As measured, CsF (NaCl structure, Fm-3m) has a shear modulus of 9.61 GPa (polycrystal, 298 K, Voigt-Reuss-Hill average of single-crystal constants, from single-crystal elastic constants), a Young's modulus of 25.41 GPa (polycrystal, 298 K, Voigt-Reuss-Hill average of single-crystal constants, from single-crystal elastic constants) and a Poisson's ratio of 0.323 (polycrystal, 298 K, Voigt-Reuss-Hill average of single-crystal constants, from single-crystal elastic constants). We ran r2SCAN meta-GGA on CsCl-type CsF in Pm-3m and found that its G_H is 12.32 GPa, its E_Hill is 32.79 GPa, its ΔE relative to the B1 phase is 71.49 meV atom⁻¹ and its Poisson's ratio (Hill) is 0.331. We ran SevenNet-0 (machine-learned potential) on hexagonal Na2ThF6 in P-62m and found that its G_H is 20.61 GPa, its E_Hill is 54.37 GPa, its elastic constant C11 is 66.96 GPa, its elastic constant C12 is 41.27 GPa, its elastic constant C13 is 28.01 GPa and its elastic constant C33 is 132.1 GPa. When Zn3S2Te in I-4m2 is calculated with Stillinger-Weber (force field), the G_H is 29.04 GPa, the E_Hill is 78.65 GPa, the elastic constant C11 is 167.5 GPa, the elastic constant C12 is 62.30 GPa, the elastic constant C13 is 68.28 GPa and the elastic constant C33 is 100.4 GPa. When tetragonal MnPtAl4 in I4/mmm is calculated with SevenNet-0 (machine-learned potential), the G_H is 33.29 GPa and the E_Hill is 90.26 GPa. When trigonal RuCu2Co3 in P3m1 is calculated with MACE-MPA-0 (machine-learned potential), the G_H is 79.03 GPa, the E_Hill is 207.7 GPa, the elastic constant C11 is 310.8 GPa, the elastic constant C12 is 149.4 GPa, the elastic constant C13 is 105.6 GPa and the elastic constant C33 is 330.2 GPa. We ran PET-OMat-S (machine-learned potential) on monoclinic Al2GaP2As in Cm and found that its G_H is 44.15 GPa, its E_Hill is 110.3 GPa, its Poisson's ratio (Hill) is 0.249, its Vickers hardness (empirical model) is 6.667 GPa, its longitudinal wave speed c_L in a polycrystal is 6.317 km/s and its transverse sound velocity v_t of the polycrystalline aggregate is 3.650 km/s. When unstrained BaTiO3 (cubic, Pm-3m) is measured, the Young's modulus is 120 GPa (ceramic, above Tc), the C11 is 214 GPa, the C12 is 140 GPa and the C44 is 119 GPa. When unstrained BaTiO3 (tetragonal, P4mm) is measured, the shear modulus is 67 GPa (polycrystal, 293 K). When cubic BaTiO3 in Pm-3m (in the unit cell of PbTiO3) is calculated with DFT-LDA, the G_H is 142.6 GPa, the E_Hill is 356.5 GPa, the elastic constant C11 is 424.2 GPa, the elastic constant C12 is 144.7 GPa and the elastic constant C44 is 144.5 GPa. We ran MACE-MPA-0 (machine-learned potential) on monoclinic ordered CdS0.5Se0.25Te0.25 in C2/m and found that its G_H is 22.58 GPa, its E_Hill is 59.29 GPa, its Poisson's ratio (Hill) is 0.313, its longitudinal wave speed c_L in a polycrystal is 3.611 km/s, its transverse sound velocity v_t of the polycrystalline aggregate is 1.885 km/s and its Debye temperature from elastic constants is 219.1 K. When tetragonal Cs2FI in P4/mbm is calculated with SevenNet-0 (machine-learned potential), the G_H is 5.96 GPa, the E_Hill is 15.90 GPa, the elastic constant C11 is 33.64 GPa, the elastic constant C12 is 16.48 GPa, the elastic constant C13 is 5.87 GPa and the elastic constant C33 is 24.71 GPa. We ran DFT (PBE) on InAlO3 in R3m and found that its G_H is 86.05 GPa, its E_Hill is 223.1 GPa, its elastic constant C11 is 285.5 GPa, its elastic constant C12 is 141.2 GPa and its elastic constant C13 is 121.4 GPa. We ran MACE-MPA-0 (machine-learned potential) on tetragonal BaAl2SnO6 in P4/mmm and found that its G_H is 36.83 GPa, its E_Hill is 102.8 GPa, its elastic constant C11 is 193.6 GPa, its elastic constant C12 is 177.7 GPa, its elastic constant C13 is 112.8 GPa and its elastic constant C33 is 280.1 GPa. We ran PET-OMat-S (machine-learned potential) on orthorhombic MnFeP2 in Pmn21 and found that its G_H is 120.7 GPa and its E_Hill is 295.6 GPa.